Simulation summary

| crystal | case | method | remark | Y 3d5/2 chemical shift referenced to the substrate's own Y 3d5/2 line [eV] | initial-state term of ΔEB(Y 3d5/2) relative to the substrate line [eV] | final-state relaxation term in BE(Y 3d5/2) − BE(substrate Y 3d5/2) [eV] |
|---|---|---|---|---|---|---|
| C-type (bixbyite) Y₂O₃(111) without adsorbates | surface Y atom (bonded to 5 O, and to O of the adsorbate; 1.0 Å below the adsorbate-free surface's top heavy atom) beside reacted MoO2Cl2 (split into ClMoO2 (on O and Y) and Cl (on Y)), adsorption density 0.52 nm⁻² | r²SCAN ΔSCF on r²SCAN+rVV10 geometries | its lab check passed, but had no case like this; other products may be lower; less sure for a transition metal in a compound | 0.46 | 0.40 | 0.06 |